{"formula": "monoclinic ZrO2", "case": "chlorine-lanthanum pair (Cl_O–La_Zr), charge -1, spin 1/2, on the O site with 3 Zr at a mean 2.09 Å, about C1 symmetry, nucleus: Zr with 7 O at 2.05 to 2.28 Å, 5.57 Å from the atom with the most spin", "xc": "PBEsol on HSE06 geometries", "remark": "not checked against measurements", "quadrupole coupling eQVzz/h of ⁹¹Zr [MHz]": -25.3}